At the ωB97M-V//ωB97X-D3(BJ) level, gaseous BiF (name: bismuth monofluoride) shows a Bi 6p share of the orbital emptied by vertical ionization of 92 %, a F 2p share of the orbital emptied by vertical ionization of 6 % and a root-mean-square radius of the orbital emptied by vertical ionization of 1.7 Å.
At the ωB97M-V//ωB97X-D3(BJ) level, gaseous BiBr (name: bismuth monobromide) shows a Bi 6p share of the orbital emptied by vertical ionization of 86 %, a Br 4p share of the orbital emptied by vertical ionization of 12 % and a root-mean-square radius of the orbital emptied by vertical ionization of 1.9 Å.